an extra Ge atom in silicon-rich hydrogenated amorphous silicon nitride (SiN:H) with 13% H, charge +2, Fermi level at mid-gap, mean over cells' lowest sites by r²SCAN (remark: not checked against measurements; the glass is a bond-switching model) -> solution energy relative to bulk Ge 3.51 eV, solution energy relative to a free Ge atom -0.36 eV